DFT results

When HfZn$_3$AlGa$_2$ (No. 15) is calculated with vdW-DF (remark: doubtful: it includes the strain energy of another functional's geometry), the energy measured from that of the C2/m ordering with an unlike-pair fraction of 67% is 0.333 meV/atom.
When Cd2Zn2SeTe3 (P3m1) is calculated with rSCAN, the computed smallest direct gap is 0.586 eV.